DFT results

With r2SCAN+U, we obtain for Ba₄CoNbO₈ (Cmmm) (at 600 K) a cubic anharmonicity of the forces at classical thermal amplitudes as a percentage of the harmonic term of 22, a four-phonon percentage of the total scattering rate of heat-carrying phonons of 12 and a coherences' conductivity κC as a percentage of total lattice thermal conductivity of 20.
With r²SCAN, we obtain for delta-tungsten trioxide (at 300 K) a cubic anharmonicity of the forces at classical thermal amplitudes as a percentage of the harmonic term of 13, a four-phonon percentage of the total scattering rate of heat-carrying phonons of 7 and a coherences' conductivity κC as a percentage of total lattice thermal conductivity of 12.
Calculations on Al₄O₇Zn (C2/c) (at 300 K) with r²SCAN yield a cubic anharmonicity of the forces at classical thermal amplitudes as a percentage of the harmonic term of 13, a four-phonon percentage of the total scattering rate of heat-carrying phonons of 25 and a coherences' conductivity κC as a percentage of total lattice thermal conductivity of 19.
With r²SCAN, we obtain for Ba₂O₆RhTa (P6₃/mmc) (at 300 K) a cubic anharmonicity of the forces at classical thermal amplitudes as a percentage of the harmonic term of 14, a four-phonon percentage of the total scattering rate of heat-carrying phonons of 7 and a coherences' conductivity κC as a percentage of total lattice thermal conductivity of 10.
Calculations on alpha-PbO2-type GeO2 (Pbcn) (at 300 K) with r²SCAN yield a cubic anharmonicity of the forces at classical thermal amplitudes as a percentage of the harmonic term of 11, a four-phonon percentage of the total scattering rate of heat-carrying phonons of 2 and a coherences' conductivity κC as a percentage of total lattice thermal conductivity of 1.
Calculations on Ba₂BiCmO₆ (P2₁/c) (at 300 K) with r²SCAN yield a cubic anharmonicity of the forces at classical thermal amplitudes as a percentage of the harmonic term of 17, a four-phonon percentage of the total scattering rate of heat-carrying phonons of 19 and a coherences' conductivity κC as a percentage of total lattice thermal conductivity of 24.
Calculations on Cu₂O₅Sr₃ (Immm) (at 600 K) with r²SCAN yield a cubic anharmonicity of the forces at classical thermal amplitudes as a percentage of the harmonic term of 23, a four-phonon percentage of the total scattering rate of heat-carrying phonons of 9 and a coherences' conductivity κC as a percentage of total lattice thermal conductivity of 14.
With r²SCAN, we obtain for FeGeOS (Pca21) (at 300 K) a cubic anharmonicity of the forces at classical thermal amplitudes as a percentage of the harmonic term of 22, a four-phonon percentage of the total scattering rate of heat-carrying phonons of 14 and a coherences' conductivity κC as a percentage of total lattice thermal conductivity of 12.
With r²SCAN, we obtain for face-centered cubic iridium (at 600 K) a cubic anharmonicity of the forces at classical thermal amplitudes as a percentage of the harmonic term of 21, a four-phonon percentage of the total scattering rate of heat-carrying phonons of 48 and a coherences' conductivity κC as a percentage of total lattice thermal conductivity of 0.00.
With r²SCAN, we obtain for AgPtRhO4 (Imma) (at 300 K) a cubic anharmonicity of the forces at classical thermal amplitudes as a percentage of the harmonic term of 14, a four-phonon percentage of the total scattering rate of heat-carrying phonons of 6 and a coherences' conductivity κC as a percentage of total lattice thermal conductivity of 4.
Calculations on ErAgW2O8 (C2/m) (at 600 K) with r²SCAN yield a cubic anharmonicity of the forces at classical thermal amplitudes as a percentage of the harmonic term of 20, a four-phonon percentage of the total scattering rate of heat-carrying phonons of 19 and a coherences' conductivity κC as a percentage of total lattice thermal conductivity of 46.
Calculations on AlAs₂NaRb₂ (Ibam) (at 300 K) with r2SCAN+rVV10 yield a cubic anharmonicity of the forces at classical thermal amplitudes as a percentage of the harmonic term of 23, a four-phonon percentage of the total scattering rate of heat-carrying phonons of 8 and a coherences' conductivity κC as a percentage of total lattice thermal conductivity of 4.